Calculated properties

We ran r²SCAN on Mg$_{2}$InGa$_{3}$O$_{8}$ [R$\bar{3}$m] (ε$_{biax}$ = -0.8% in the (0001) plane) and found that its mean electron mass is 0.30 electron masses. We ran mBJ on half-Heusler ZrCoBi and found that its mean electron mass is 1.59 electron masses. We ran GGA-PBE on WMoS$_{3}$Se [Cm] (biaxially strained by +1.5% in the (100) plane, cell otherwise fixed) and found that its mean electron mass is 0.55 electron masses. When Ga$_{4}$PAs$_{3}$ [R3m] is calculated with GGA-PBE, the mean electron mass is 0.03 electron masses. Measurements on GaP0.25As0.75 (alloy, F-43m) find an electron mass of 0.15 m_e (5.7e+18 carriers per cm³, 300 K, n-type, reflectivity and Faraday rotation).